{"formula": "yttrium chromite (100) on copper aluminum disulfide (110)", "xc": "r2SCAN+rVV10", "ideal work of separation (W_sep) [J/m^2]": 1.57, "smallest cross-interface atomic separation [Å]": 1.78, "interface dipole potential [eV]": -1.21}
{"formula": "dihafnium silicide (211) on CaIn2P2(0001)", "xc": "r2SCAN+rVV10", "remark": "this method failed a lab check: work of separation", "ideal work of separation (W_sep) [J/m^2]": 2.25}
{"formula": "ZrNi2Ga in contact with silicon(110)", "xc": "r²SCAN", "interface energy E_int [J/m^2]": -0.01}
{"formula": "Ag with Cr in solid solution (500 K)", "xc": "r²SCAN", "grain boundary segregation free energy [eV]": -0.019, "strongest segregation energy [eV]": -0.010, "solute-induced volume change ΔV per solute atom [Å³]": -0.605}
{"formula": "ScIn3 in contact with gallium phosphide (001)", "xc": "r²SCAN", "interface energy E_int [J/m^2]": 0.30}
{"formula": "MgPd(110) on tricalcium tungstate (010)", "xc": "r2SCAN+rVV10", "remark": "this method failed a lab check: work of separation", "ideal work of separation (W_sep) [J/m^2]": 1.37}
{"formula": "HfSeS on Mo0.75W0.25S2", "xc": "r2SCAN+rVV10", "interface binding energy [meV/Å²]": 15.79, "vdW gap width [Å]": 3.336, "interface dipole energy [eV]": 0.015}
{"formula": "film of crystalline Ti3HfN4 on a-Al2O3", "xc": "r²SCAN", "remark": "a learned potential made the glass", "electrode work function (WF) after interface cleavage [eV]": 2.587, "rigid work of separation [J/m^2]": 1.311}
{"formula": "cubic germanium telluride (100) on tin dioxide (100)", "xc": "r2SCAN+rVV10", "ideal work of separation (W_sep) [J/m^2]": 0.47, "smallest cross-interface atomic separation [Å]": 1.86, "interface dipole potential [eV]": -1.12}
{"formula": "lead hafnate/La0.5Y0.5ScO3 heterojunction, pseudomorphic on PrScO3(001)", "xc": "a dielectric-dependent hybrid+SOC", "Ev(PbHfO3) - Ev(La0.5Y0.5ScO3) [eV]": 0.779, "calculated energy gap of PbHfO3 [eV]": 3.424, "calculated energy gap of La0.5Y0.5ScO3 [eV]": 6.226}
{"formula": "magnesium fluoride (100) on magnesium metavanadate (001)", "xc": "r2SCAN+rVV10", "ideal work of separation (W_sep) [J/m^2]": 0.45, "smallest cross-interface atomic separation [Å]": 2.20, "interface dipole potential [eV]": 1.27}
{"formula": "hexagonal carbon(0001) on InGaSb2(100) [zincblende (110)]", "xc": "r2SCAN+rVV10", "smallest cross-interface atomic separation [Å]": 3.66, "interface dipole potential [eV]": -0.21}
{"formula": "Fm-3m PaN(100) on R-3c LaAlO3(01-12)", "xc": "r2SCAN+rVV10", "smallest cross-interface atomic separation [Å]": 2.23}
{"formula": "interface between a-Sc0.7Al0.3O1.5 and SiGe3", "xc": "dielectric-dependent PBE0", "remark": "a learned potential made the glass; this method failed its lab check", "calculated electronic band gap of the insulating layer [eV]": 6.298}
{"formula": "interface between a-Sr0.7Si0.3O1.3 and 4H-SiC", "xc": "r2SCAN with hybrid band edges", "remark": "a learned potential made the glass", "valence band offset (barrier for holes) [eV]": 2.015}
{"formula": "ML germanium monosulfide on a CuZn(110) electrode", "xc": "r2SCAN+rVV10 with HSE06 band edges", "remark": "this method failed a lab check: a barrier's change between two contacts, against spectra", "Ec − EF at the interface [eV]": 1.05, "EF − Ev at the interface [eV]": 1.35}
{"formula": "dihafnium silicide in contact with zinc oxide (000-1)", "xc": "r²SCAN", "interface energy E_int [J/m^2]": -2.50}
{"formula": "thorium monoselenide (100) on barium indate (100)", "xc": "r2SCAN+rVV10", "smallest cross-interface atomic separation [Å]": 1.98}
{"formula": "film of gallium arsenide (110) on copper(I) bromide (110)", "xc": "r2SCAN+rVV10 with dielectric-dependent hybrid r2SCAN band edges", "remark": "not checked against measurements", "Ev(GaAs) - Ev(CuBr) [eV]": 0.79, "Ec(GaAs) - Ec(CuBr) [eV]": -0.53, "experimental value": "the interface of GaAs with CuBr: valence band offset = 0.85 eV (in size, photoemission), conduction band offset = 0.74 eV (in size, photoemission)"}
{"formula": "interface between a-BScO3 and gallium nitride", "xc": "r²SCAN", "remark": "a learned potential made the glass", "ρ (insulator) [g/cm3]": 2.600, "high-frequency dielectric constant of the insulator": 2.929}
{"formula": "R32 Ni3Se2(10-11) on F-43m CdTe(100)", "xc": "r2SCAN+rVV10", "remark": "this method failed a lab check: work of separation", "ideal work of separation (W_sep) [J/m^2]": 0.46}
{"formula": "CaZrO3/Ba0.5Sr0.5Sn0.75Ge0.25O3 on CaZrO3(001)", "xc": "a dielectric-dependent hybrid+SOC", "Ev(CaZrO3) - Ev(Ba0.5Sr0.5Sn0.75Ge0.25O3) [eV]": 0.054, "calculated energy gap of CaZrO3 [eV]": 6.155, "calculated energy gap of Ba0.5Sr0.5Sn0.75Ge0.25O3 [eV]": 3.276}
{"formula": "Bi2GeTe4(0001) on Ag2BaS2(0001)", "xc": "r2SCAN+rVV10", "ideal work of separation (W_sep) [J/m^2]": 0.52, "smallest cross-interface atomic separation [Å]": 2.85, "interface dipole potential [eV]": -0.48}
{"formula": "film of titanium(0001) on potassium bromide (001)", "xc": "r2SCAN+rVV10 with HSE06 band edges", "Ec − EF at the interface [eV]": 0.89}